First-principles data

Bi2SSb2Te5 [P-1, triclinic], S_Sb[0] defect, 30-atom supercell
functional: r2SCAN+D3(BJ)
remark: doubtful: the moment doesn't fit the electron count, so bands are partly filled on this k-mesh
net μ_spin per cell: 0.833 Bohr magnetons
maximum site-projected spin moment: 0.161 Bohr magnetons

Cr3S4 [C2/m], (001) surface, 10.4 Å film
functional: PET-OMat-S (machine-learned potential)
remark: not the ground state
γ_surf: 1.24 J/m2

HfO8Si2Th [I-4m2, tetragonal], P_O defect (site 1 of 2), sublattice concentration 1/24
functional: r2SCAN+D3(BJ)
net μ_spin per cell: 1 Bohr magnetons
maximum site-projected spin moment: 0.280 Bohr magnetons

Ga2Li3(0001) surface [R-3m, rhombohedral], 18.4 Å thin film
functional: DFT (PBE)
electronic density of states near the Fermi level (within about 0.2 eV): 0.357 states/eV per atom

NiPt3Si4(010) surface [P2_1/m, monoclinic], 5.3 Å thin film
functional: MACE-MPA-0 (machine-learned potential)
γ_surf: 1.47 J/m2

Se3TeZn4 [P-43m, cubic]
functional: PBE0@PBE
theoretical largest spacing between adjacent energy levels near the Fermi level: 2.676 eV
theoretical electronic gap between occupied and empty levels: 2.676 eV

B2CrNb2 [P4/mbm, tetragonal], N_i[0] defect, 30-atom supercell
functional: DFT (PBE)
electronic density of states near the Fermi level (within about 0.4 eV): 0.439 states/eV per atom

AsBrW [P6_3mc, hexagonal], two-dimensional crystal, 2-layer-thick film
functional: PET-MAD-S 1.6+D3(BJ) (machine-learned potential)
cleaving energy: 0.50 J/m2